[PBEsol] Sr2Cu2NiO2Se2 (I4/mmm) (remark: without LO-TO splitting): ω_max(Γ) = 508 cm⁻¹
[rVV10] trigonal hafnium titanium sulfide Hf₂TiS₆ (P-3m1), (0001) biaxial strain, ε = +2% (remark: without LO-TO splitting): ω_max(Γ) = 319 cm⁻¹
[MACE-MPA-0 (machine-learned potential)] rock-salt zirconium nitride (Fm-3m), (111) biaxial strain, ε = -0.8% (remark: without LO-TO splitting): ω_max(Γ) = 422 cm⁻¹
[HISS] rhombohedral dimolybdenum nitride (R-3m), 8 GPa (remark: without LO-TO splitting): ω_max(Γ) = 710 cm⁻¹
[r2SCAN] rhombohedral Cs₃TeO₃F₃ (R3) (remark: without LO-TO splitting): ω_max(Γ) = 770 cm⁻¹
[SevenNet-l3i5 (machine-learned potential)] tetragonal intermetallic AgNi₇ (P4/mmm) (remark: without LO-TO splitting): ω_max(Γ) = 283 cm⁻¹
[PBEsol] V6Pd2CuAu (Amm2), -3% uniaxial strain along [001] (remark: without LO-TO splitting): ω_max(Γ) = 318 cm⁻¹
[PET-OMat-S (machine-learned potential)] cubic intermetallic MgZrAuAg (F-43m) (remark: without LO-TO splitting): ω_max(Γ) = 226 cm⁻¹
[PET-MAD-S 1.6 (machine-learned potential)] tetragonal gallium vanadate (I-4), 4 GPa (remark: without LO-TO splitting): ω_max(Γ) = 916 cm⁻¹
[WC] cubic lithium magnesium mercury antimonide LiMgHgSb (F-43m) (remark: without LO-TO splitting): ω_max(Γ) = 229 cm⁻¹
[PBEsol] L12 Pt₃In (Pm-3m), (111) biaxial strain, ε = +0.8% (remark: without LO-TO splitting): ω_max(Γ) = 185 cm⁻¹
[HSE06] rhombohedral intermetallic Pt₃Au₂ (R-3m) (remark: without LO-TO splitting): ω_max(Γ) = 163 cm⁻¹
[r2SCAN] orthorhombic magnesium mercury beryllium sulfide MgHgBeS₃ (Imm2) (remark: without LO-TO splitting): ω_max(Γ) = 530 cm⁻¹
[HSE06] orthorhombic Ag₃NbSe₂Te₂ (Cmm2) (remark: without LO-TO splitting): ω_max(Γ) = 294 cm⁻¹
[HISS] BaCaPd (P21/m) (remark: without LO-TO splitting): ω_max(Γ) = 171 cm⁻¹
[r2SCAN] cubic BNbO₄ (F-43m), ε_biax = +2% in the (001) plane, all other strains zero (remark: without LO-TO splitting): ω_max(Γ) = 1070 cm⁻¹